Simulation summary

Sc2InGaO6 (R3), Pb substituting for Ga, 1 in 4 by LDA (remark: doubtful: it includes the strain energy of another functional's geometry) => substitutional energy 3.44 eV
WTe2 (Pmn21) by PBE => density of states within about 0.4 eV of the Fermi energy 0.295 states/eV per atom
(010)-oriented monoclinic ZrO2 surface, film thickness 5.2 Å by PBE => valence band maximum below the vacuum level 3.83 eV
(100)-oriented tetragonal rutile VO2 surface, film thickness 9.1 Å by PBE => magnetization M 0.33 μB/atom
SnPb3Se4 (Pm-3m) by PBEsol => E_form -0.50 eV atom⁻¹
Td-TaIrTe4, two-dimensional structure, 1-layer-thick film by LDA => work function Φ 4.65 eV
tetragonal WSi2 (I4/mmm), (001) surface, 15.7 Å film by PW91 => density of states within about 0.2 eV of the Fermi energy 0.377 states/eV per atom
orthorhombic InAlO3 (Imma) by PBE (remark: doubtful) => hole eff. mass (directional harmonic avg.) 1.714 m0
hexagonal MoWN2 (P-6m2), Sn_Mo center (site 1 of 2), x_Sn = 16.7% by LDA => density of states within about 0.4 eV of the Fermi energy 0.476 states/eV per atom
hexagonal Sr3Ca (P63/mmc) by PBEsol (remark: doubtful) => density of states within about 0.4 eV of the Fermi energy 1.378 states/eV per atom
orthorhombic SnSi2O6 (C222) by PBEsol (remark: doubtful) => hole eff. mass (directional harmonic avg.) 1.854 m0
trigonal CrCl3 (P3212), two-dimensional structure, 2-layer slab by LDA => maximum spin magnetic moment on a single atom 2.935 Bohr magnetons
K8SbP5 (Amm2) by PET-MAD-S 1.6 (machine-learned potential) => G_H 11.89 GPa, VRH Young's modulus 29.81 GPa, ω_max(Γ) of the simulation cell 451.8 cm⁻¹, formation energy referenced to the Cmcm phases of K4Sb3 and K4P3 21.65 meV atom⁻¹, Poisson's ratio (Hill) 0.253, polycrystalline longitudinal sound velocity 4.021 km/s
(100)-oriented tetragonal LaScGe surface (I4/mmm), film thickness 8.6 Å by PET-MAD-S 1.6 (machine-learned potential) => surface energy 1.18 J/m²
ScAlN2, (11-20) thin film, t_film ≈ 8 Å, surface ∥ parent {110}_cubic, outermost Al → Ga by PBE => calculated band gap E_g 0.58 eV
AlIn (P4/mmm) by PBEsol => density of states within about 0.4 eV of the Fermi energy 0.437 states/eV per atom, ω_max(Γ) of the simulation cell 191.6 cm⁻¹, polarization-averaged intraband plasma energy 11.89 eV, in-plane Drude plasma frequency 11.41 eV, unscreened plasma frequency along c 12.81 eV, direction-averaged ρλ 5.751 10⁻¹⁶ Ω m²
CdI2-type MgI2 (P-3m1) by HSE06@PBE => calculated band gap E_g 4.46 eV
rutile WO2 (P42/mnm) by PBEsol => density of states within about 0.2 eV of the Fermi energy 0.249 states/eV per atom
(010)-oriented orthorhombic SiGe3 surface (Imm2), H-capped slab of thickness 19.6 Å by PBEsol => distance between the slab's top and bottom atomic planes, not counting H 17.05 Å, minimum interatomic distance excluding H atoms 2.387 Å
rhombohedral GaScAl2O6 (R3) by LDA (remark: doubtful: it includes the strain energy of another functional's geometry) => formation energy referenced to the R3 phases of GaAl3O6 and GaSc3O6 33.94 meV atom⁻¹
(11-20)-oriented rhombohedral ZrTiC2 surface (R-3m), film thickness 6.4 Å by r2SCAN (remark: doubtful: it includes the strain energy of another functional's geometry) => surface energy 3.28 J/m²
monoclinic BiSb3Se2Te4 (Cm) by PBE+D3(BJ) => E_form -0.19 eV atom⁻¹
tetragonal VMoO5 (P4/n), two-dimensional structure, 1-layer-thick film by rVV10 => magnetization M 0.14 μB/atom
BaSrCa2F8 (P2/m) by WC => calculated band gap E_g 6.63 eV
rhombohedral HfZrRu2Sb2 (R3m) by PET-OMAD-S (machine-learned potential) => average volume per atom 20.4 Å³/atom
CeAl3, (111) thin film, roughly 10 Å in thickness, outermost Ce sites occupied by Mg by PBEsol => average nearest-neighbor distance ⟨d_NN⟩ 2.873 Å, vertical height h between the lowest and highest atoms 7.268 Å, first-neighbor distance from a substitutional site to the film's host atoms 2.956 Å
(001)-oriented FeSi-type RuGe surface, film thickness 4.8 Å by LDA => average nearest-neighbor distance ⟨d_NN⟩ 2.372 Å, slab thickness d between the centres of the outermost atoms 3.026 Å, minimum interatomic distance 2.371 Å
orthorhombic TiIrO4 (Cmmm) by MACE-MPA-0 (machine-learned potential) (remark: without LO-TO splitting) => highest optical phonon frequency at Γ 664 cm⁻¹
HfZrS4 (P-3m1), As substituting for S (site 2 of 4), 1 in 24 by PBE+D3(BJ) => a-axis lattice constant 3.617 Å, c 22.77 Å, mean distance between the dopant and its 3 nearest neighbours 2.663 Å, volumetric strain based on volume per atom -0.660 %
orthorhombic ZrGeO4 (Cmmm) by SevenNet-0+D3(BJ) (machine-learned potential) => E_form -2.51 eV atom⁻¹
(111)-oriented L12 PdAu3 surface (Pm-3m), film thickness 4.7 Å by PBE => calculated band gap E_g 0.00 eV
Hg (P6/mmm), (11-20) surface, 8.4 Å film by PBE => average nearest-neighbor distance ⟨d_NN⟩ 3.312 Å, slab thickness d between the centres of the outermost atoms 6.063 Å, minimum interatomic distance 3.312 Å